Calculated properties

hydroxylated monoclinic HfO2(-111), with 2.3 terminal OH, 2.3 bridging OH and 2.3 H2O per nm², one impact of a neutral 25 eV Ar atom, incident along the normal, aimed at a point 0.1 Å from the highest Hf atom, on a line that passes 1.78 Å from O 1.0 Å below the top and 0.10 Å from Hf 2.1 Å below the top, slab at 0 K by r²SCAN molecular dynamics (remark: not checked against measurements; one trajectory, not a mean) => number of the slab's bonds left broken 0.00